Calculated properties

When gaseous Cr(CO)4(NCMe) (name: (acetonitrile)tetracarbonylchromium) is calculated with ωB97X-D3(BJ), the Hirshfeld charge on the Cr atom is 0.28 e, the least positive Hirshfeld charge on one carbonyl ligand is -0.15 e, the most positive Hirshfeld charge on one carbonyl ligand is -0.08 e and the Hirshfeld charge on the acetonitrile ligand is 0.19 e. We ran ωB97X-D3(BJ) on gaseous CrO2(OiPr)2⁻ (doublet, anion of: diisopropoxodioxochromium) and found that its Hirshfeld charge on the Cr atom is 0.66 e, its Hirshfeld charge on each lone O on the central Cr is -0.46 e, its least positive Hirshfeld charge on one isopropoxo ligand is -0.39 e, its most positive Hirshfeld charge on one isopropoxo ligand is -0.35 e, its Hirshfeld spin population on the Cr atom is 0.97 and its Hirshfeld spin population on each lone O on the central Cr is -0.03.